First-principles data

Compound  Case  Method  Remark  E_th (thermochemical, 0 K) [eV]
dissociative attachment process e + MgBr(OH) → Br⁻ + Mg(OH) in the gas phase  -  B2GP-PLYP-D3(BJ)//ωB97X-D3(BJ)  not checked against measurements  0.89
dissociative attachment of a free electron to CClBrI (gas phase, products CClI⁻ and Br)  -  r2SCAN-D4//ωB97X-D3(BJ)  not checked against measurements  0.40
the gas-phase dissociative ionization e⁻ + SnCl2(NMe2) → SnCl(NMe2) + Cl⁺ + 2 e⁻  -  B2GP-PLYP-D3(BJ)//ωB97X-D3(BJ)  not checked against measurements  14.98
gas-phase reaction e + B(OH)2 → OH⁺ + B(OH) + 2e  -  ωB97M-V//ωB97X-D3(BJ)  not checked against measurements  17.04
dissociative attachment process e + GeH3Br → H⁻ + GeH2Br in the gas phase  -  PBE0-D3(BJ)//ωB97X-D3(BJ)  not checked against measurements  2.76
gas-phase electron-impact dissociative ionization e + SnH2(AsH3) → SnH(AsH3)⁺ + H + 2e  -  PBE0-D3(BJ)//ωB97X-D3(BJ)  not checked against measurements  9.03
gas-phase dissociative electron attachment e⁻ + Mo(MeCp)(CO)(NO) → Mo(CO)(NO) + MeCp⁻  -  B2GP-PLYP-D3(BJ)//ωB97X-D3(BJ)  not checked against measurements; the double hybrid and the other functionals disagree; a ground state's spin is unsure; spin-contaminated  3.99
the gas-phase dissociative ionization e⁻ + SF5Br → SF4Br + F⁺ + 2 e⁻  -  r2SCAN-D4//ωB97X-D3(BJ)  not checked against measurements; a species has a lower, rearranged form  21.62
the gas-phase dissociative electron attachment e⁻ + FCO → CF + O⁻  -  r2SCAN-D4//ωB97X-D3(BJ)  not checked against measurements  5.63
gas-phase dissociative electron attachment e⁻ + As(NMe2) → As⁻ + NMe2  -  CCSD(T)//ωB97X-D3(BJ)  not checked against measurements; a ground state's spin is unsure  1.39
gas-phase reaction e + RhI → Rh⁺ + I + 2e  -  PBE0-D3(BJ)//ωB97X-D3(BJ)  not checked against measurements; includes a large, rough spin-orbit shift; an atom's spin-orbit lowering may be too small  10.19
gas-phase dissociative electron attachment e⁻ + ZnMe(nBu) → Zn(nBu)⁻ + CH3  -  B2GP-PLYP-D3(BJ)//ωB97X-D3(BJ)  not checked against measurements  2.29
gas-phase ion-pair formation e⁻ + CMe2 → CMe⁺ + CH3⁻ + e⁻  -  r2SCAN-D4//ωB97X-D3(BJ)  not checked against measurements; a ground state's spin is unsure  12.06
dissociative attachment process e + TiF(NH2) → F⁻ + Ti(NH2) in the gas phase  -  r2SCAN-D4//ωB97X-D3(BJ)  not checked against measurements  3.24
dissociative attachment of a free electron to WO2Br2 (gas phase, products WO2Br⁻ and Br)  -  r2SCAN-D4//ωB97X-D3(BJ)  not checked against measurements  1.76
gas-phase ion-pair formation e⁻ + (CH2SiCl2)2 → C2H4Cl3Si2⁺ (SMILES Cl[Si]1C[Si](Cl)(Cl)C1) (rearranged) + Cl⁻ + e⁻  parent molecule: 1,1,3,3-tetrachloro-1,3-disilacyclobutane  PBE0-D3(BJ)//ωB97X-D3(BJ)  not checked against measurements  8.34
the gas-phase dissociative ionization e⁻ + SnH3(OH) → SnH2(OH)⁺ + H + 2 e⁻  -  PBE0-D3(BJ)//ωB97X-D3(BJ)  not checked against measurements  10.51
the gas-phase dissociative electron attachment e⁻ + BCl3(py) → BCl2(py)⁻ + Cl  py: pyridine  ωB97M-V//ωB97X-D3(BJ)  not checked against measurements  2.90
process SiH2(C2H4)(g) + e⁻ → SiH(C2H4)⁺(g, rearranged) + H(g) + 2e⁻  -  B2GP-PLYP-D3(BJ)//ωB97X-D3(BJ)  not checked against measurements  10.56
gas-phase dissociative electron attachment e⁻ + GaMe2(vinyl) → GaMe(vinyl)⁻ + CH3  -  ωB97M-V//ωB97X-D3(BJ)  not checked against measurements  2.12
gas-phase ion-pair formation e⁻ + Si(vinyl)F3 → SiF3⁻ + C2H3⁺ + e⁻  -  PBE0-D3(BJ)//ωB97X-D3(BJ)  not checked against measurements  10.87
gas-phase electron-impact dissociative ionization e + NiHCl → NiCl⁺ + H + 2e  -  CCSD(T)//ωB97X-D3(BJ)  not checked against measurements  11.64
gas-phase dissociative ionization e⁻ + PhNHMe → C7H8N (SMILES C[N]c1ccccc1) + H⁺ + 2 e⁻  parent molecule: N-methylaniline  ωB97M-V//ωB97X-D3(BJ)  -  17.22
the gas-phase dissociative ionization e⁻ + WI6 → WI5 + I⁺ + 2 e⁻  -  ωB97M-V//ωB97X-D3(BJ)  not checked against measurements; far from the other functionals; includes a large, rough spin-orbit shift; the neutral has a lower form  10.52
gas-phase reaction e + CH3CHF → CH3CF + H⁺ + 2e  parent molecule: 1-fluoroethyl radical  B2GP-PLYP-D3(BJ)//ωB97X-D3(BJ)  not checked against measurements  17.38
dissociative electron attachment to gas-phase PO(OH) forming OH⁻ and PO  -  ωB97M-V//ωB97X-D3(BJ)  not checked against measurements  3.10
gas-phase dissociative ionization e⁻ + MgCl(OSiMe3) → Mg(OSiMe3) + Cl⁺ + 2 e⁻  -  PBE0-D3(BJ)//ωB97X-D3(BJ)  not checked against measurements  17.62
the gas-phase dissociative electron attachment e⁻ + TiF3Cl → TiF2Cl + F⁻  -  B2GP-PLYP-D3(BJ)//ωB97X-D3(BJ)  not checked against measurements  2.25
gas-phase dissociative ionization e⁻ + ZnF(acac) → Zn(acac)⁺ + F + 2 e⁻  acac: acetylacetonato  PBE0-D3(BJ)//ωB97X-D3(BJ)  not checked against measurements  11.99
gas-phase electron-impact dissociative ionization e + CHF2CHF → CHF2⁺ + CHF + 2e  parent molecule: 1,2,2-trifluoroethyl radical  r2SCAN-D4//ωB97X-D3(BJ)  not checked against measurements  12.66
the gas-phase dissociative electron attachment e⁻ + CH2(SiCl3)2 → SiCl3CH2 + SiCl3⁻  parent molecule: bis(trichlorosilyl)methane  r2SCAN-D4//ωB97X-D3(BJ)  not checked against measurements  0.90
gas-phase dissociative ionization e⁻ + ZrCpCl → ZrCl + Cp⁺ + 2 e⁻  -  CCSD(T)//ωB97X-D3(BJ)  not checked against measurements; a ground state's spin is unsure  13.61